DFT results

| Crystal | Space group | Method | Remark | Formation energy [eV per atom] | measured |
|---|---|---|---|---|---|
| ordered Hg₀.₂Zn₀.₈S | R3m, no. 160 | PW91 | - | -0.72 | - |
| TiVS₄ | P3̄m1, no. 164 | PBE | doubtful: it includes the strain energy of another functional's geometry | -1.13 | - |
| Ga₂Se₂Te | R3̄m, no. 166 | PBE+D3(BJ) | - | -0.36 | - |
| rock-salt indium(III) nitride | Fm3̄m, no. 225 | LDA | - | -0.01 | InN (P63mc): formation enthalpy = -4.8 kcal/mol (298 K) |
| InAlO₃ | R3c, no. 161 | PBEsol | - | -2.31 | - |
| NaLiTa₂O₆ | Amm2, no. 38 | WC | doubtful: it includes the strain energy of another functional's geometry | -2.65 | - |
| PtPdIn2 | C2/m | PBE | - | -0.32 | - |
| Mg₃BIn | Pm3̄m, no. 221 | MACE-MPA-0 (machine-learned potential) | - | 0.17 | - |
| BaS₃ (barium trisulfide) | P4̄2₁m, no. 113 | PBEsol | - | -1.14 | - |
| NaLaTa₂O₆ | P4/mmm, no. 123 | LDA | doubtful: it includes the strain energy of another functional's geometry | -3.11 | - |
| Ca₂TiTaO₆ | P4/mmm, no. 123 | MACE-MPA-0 (machine-learned potential) | - | -3.12 | - |
| Ag₃Cu₃Sn₂ | R3m, no. 160 | SevenNet-l3i5 (machine-learned potential) | - | 0.05 | - |
| FePt₂Ni | P4/mmm, no. 123 | r2SCAN | - | -0.30 | - |
| Li₃La | Pm3̄m, no. 221 | PET-OMat-S (machine-learned potential) | - | 0.26 | - |
| Na₃YCl₆ (sodium yttrium chloride) | R3̄, no. 148 | PBEsol | - | -2.05 | - |
| Au₂Ag₂In | P3m1, no. 156 | PBEsol | - | 0.01 | - |